First-principles data

chalcopyrite AgInS2 (I-42d), +1% uniaxial strain along [100]; DFT (r2SCAN) (remark: without LO-TO splitting); top optical phonon: 323 cm-1
V2In (I4/mmm); TM; volume: 15.7 Å³/atom